When a free-standing (-101) film of 8 cation layers cut from monoclinic (P21/c) ZrO2 (with 3 × (O replaced by NH) on each face per 35 Å² cell) is calculated with r2SCAN+rVV10 (remark: not checked against measurements), the mean bond distance from surface NH to its 3 neighbouring cations is 2.22 Å, the average Bader charge of surface NH bonded to 3 cations is -1.21 e, the mean bond distance from surface NH2 to its 2 neighbouring cations is 2.32 Å, the average Bader charge of surface NH2 bonded to 2 cations is -0.65 e, the mean surface M–(μ_3-O) bond distance is 2.10 Å and the mean Bader charge of 3-coordinate oxygen at the surface is -1.32 e.
When a free-standing (112) slab of tetragonal (P42/nmc) Hf0.5Zr0.5O2 with 8 cation layers (indexed on a 3.6 × 3.6 × 5.2 Å cell, Hf and Zr in alternate planes, with 3 × (O replaced by NH) on each face per 37 Å² cell) is calculated with r2SCAN+rVV10 (remark: not checked against measurements), the mean bond distance from surface NH to its 3 neighbouring cations is 2.27 Å, the average Bader charge of surface NH bonded to 3 cations is -1.23 e, the mean bond distance from surface NH2 to its 2 neighbouring cations is 2.38 Å, the average Bader charge of surface NH2 bonded to 2 cations is -0.67 e, the mean surface M–(μ_3-O) bond distance is 2.13 Å and the mean Bader charge of 3-coordinate oxygen at the surface is -1.33 e.
When a Pca2_1 HfO2 (011) slab in vacuum (8 cation layers) (polar axis c, with 3 × (O replaced by NH) on each face per 37 Å² cell) is calculated with r2SCAN+rVV10 (remark: not checked against measurements), the average bond length of NH coordinated to 3 cations on the negatively polarized surface is 2.26 Å, the average Bader charge qB of NH bridging 3 cations on the negatively polarised face is -1.20 e, the average bond length of NH2 coordinated to 2 cations on the negatively polarized surface is 2.33 Å, the average Bader charge qB of NH2 bridging 2 cations on the negatively polarised face is -0.64 e, the mean cation–O bond length for 3-coordinate O on the negatively polarized surface is 2.15 Å and the mean atoms-in-molecules (AIM) charge per O atom bonded to 3 cations at the negative (P−) polar face is -1.32 e.